DFT (r2SCAN) gives orthorhombic Ta3ScN6 (space group Pmc21) an atomic volume of 10 Å^3/atom.
r²SCAN+rVV10 predicts that rhombohedral RuSc2FeTe6 (space group R-3) has an E_form of -0.8 eV/atom.
r²SCAN+rVV10 predicts that monoclinic Y4As2Se3 (space group C2/m) has a total magnetic moment per atom of 0.0 Bohr magnetons per atom.
DFT (r2SCAN) predicts that VCo3Pd2 (space group Pmmm) has a maximum on-site magnetic moment of 2.08 μB, a J_s of 0.65 T and an abs(P(E_F)) of 57 %.
DFT (r2SCAN) gives tetragonal Nb2Ba2O5 (space group I4/mmm) a D_calc of 6.46 g/cm³, an energy relative to competing phases of 43 meV atom⁻¹, a cohesive energy of the solid of 6.33 eV/atom and a DOS at E_F of 0.25 per eV per atom.
DFT (r2SCAN) gives hexagonal Fe3Ti2Si (space group P63/mmc) a modulus of elasticity in shear of 112 GPa and a Young's modulus (Y) of 274 GPa.
DFT (r2SCAN) gives trigonal Ta2MnPbLiS5 (space group P3m1) a maximum on-site magnetic moment of 3.88 μB, a J_s of 0.00 T, an abs(P(E_F)) of 0.00 % and an energy of the lowest non-ferromagnetic order relative to the ferromagnetic state of -264 meV per magnetic atom.
the RPA on formation and cohesion (on r²SCAN's orbitals) gives Zr2(CN2)N2 (space group P63/mmc) a cohesive energy in the random-phase approximation of 6.54 eV/atom.
DFT (r2SCAN) predicts that monoclinic NbRuLi2O6 (space group P2/c) has an E_form of -2.1 eV/atom.
r²SCAN+rVV10 gives a (001)-oriented triclinic Cd12Na2S15 surface (space group P1) a specific surface energy of 0.3 J/m^2.
DFT (r2SCAN) gives rhombohedral B6Sb (space group R-3m) a total magnetic moment per atom of 0.0 Bohr magnetons per atom.
r²SCAN+rVV10 gives tetragonal IrTh2H3O2 (space group I4mm) an atomic volume of 12 Å^3/atom.
r²SCAN+rVV10 gives triclinic Ga2Te (space group P-1) an E_form of -0.2 eV/atom.
hybrid DFT (HSE06) gives PtSb4Si4Te11 (space group P1) a calculated direct band gap of 0.27 eV.
r²SCAN+DMFT at 600 K with a fixed double counting gives monoclinic Pd2Mn4Nb7 (space group C2/m) (double counting: fixed, bands: r2scan, kelvin: 600) a relative DMFT spectral weight of the magnetic ions at the poorer gap edge (taken as 0 for no gap or a gap set by a wide band) of 0.00 %.
the RPA on formation and cohesion (on r²SCAN's orbitals) predicts that rhombohedral Zr2Hf2CN3 (space group R-3m) (remark: from hcp Zr) has a formation energy from exact exchange plus RPA correlation (EXX+RPA) of -1.66 eV/atom.